Calculated properties

DD-r2SCANH gives a Cd substitutional on Si in β-yttrium disilicate (space group C2/m, #12) (1 in 6) a theoretical ε(lowest unoccupied) − ε(highest occupied) of 4.477 eV, a total spin moment per cell of 2 μB and a maximum atom-resolved spin moment of 0.877 μB.
r2SCAN meta-GGA predicts that a vanadium substitutional on Ta in a sheet of TaTe2 (tantalum ditelluride) (1 in 12) (remark: doubtful: the moment doesn't fit the electron count, so bands are partly filled on this k-mesh) has a theoretical ε(lowest unoccupied) − ε(highest occupied) of 0.000 eV.
SOGGA11-X gives a Ge substitutional on Ta in KTaO3 (potassium tantalate) (space group C2/m, #12) (1 in 6) a theoretical ε(lowest unoccupied) − ε(highest occupied) of 4.918 eV, a total spin moment per cell of 1 μB and a maximum atom-resolved spin moment of 0.732 μB.
DFT-LDA gives Pb substituting for Sb (site 4 of 6) in a sheet of Sb2SSeTe (1 in 18) a theoretical ε(lowest unoccupied) − ε(highest occupied) of 0.000 eV.
r2SCAN50 gives a neutral P-on-Ga antisite defect in ordered Ga0.5Al0.5P (space group P21/m, #11) (32-atom cell) a theoretical ε(lowest unoccupied) − ε(highest occupied) of 1.877 eV.
HSE03 predicts that a Ge substitutional on N in Al3NP2 (space group Imm2, #44) (1 in 9) has a theoretical ε(lowest unoccupied) − ε(highest occupied) of 0.000 eV, a total spin moment per cell of 0.999 μB and a maximum atom-resolved spin moment of 0.273 μB.
HSEsol gives an In substitutional on Pb (site 1 of 3) in Ti4Pb3SrO12 (space group Amm2, #38) (1 in 6) a theoretical ε(lowest unoccupied) − ε(highest occupied) of 1.186 eV, a total spin moment per cell of 1 μB and a maximum atom-resolved spin moment of 0.253 μB.
DD-r2SCANH gives a Co substitutional on Ga in GaS (gallium(II) sulfide) (space group R-3m, #166) (1 in 14) a theoretical ε(lowest unoccupied) − ε(highest occupied) of 1.194 eV, a total spin moment per cell of 2 μB and a maximum atom-resolved spin moment of 2.269 μB.
vdW-DF2 predicts that tsumoite (bismuth monotelluride) has a theoretical ε(lowest unoccupied) − ε(highest occupied) of 0.000 eV.
HSE06 hybrid DFT gives a P substitutional on O (site 2 of 3) in MgO (magnesium oxide) (space group Ibam, #72) (1 in 24) a theoretical ε(lowest unoccupied) − ε(highest occupied) of 1.675 eV, a total spin moment per cell of 1 μB and a maximum atom-resolved spin moment of 0.437 μB.
DFT-LDA predicts that a neutral Se-on-Si antisite defect (next to 2 Se and 2 Si) in a sheet of Si2Se (24-atom cell) has a theoretical ε(lowest unoccupied) − ε(highest occupied) of 0.068 eV.
r2SCAN meta-GGA gives a neutral La-on-Zn antisite defect (site 1 of 2) in Bi8Zn3La4 (space group Fmm2, #42) (30-atom cell) a theoretical ε(lowest unoccupied) − ε(highest occupied) of 0.000 eV.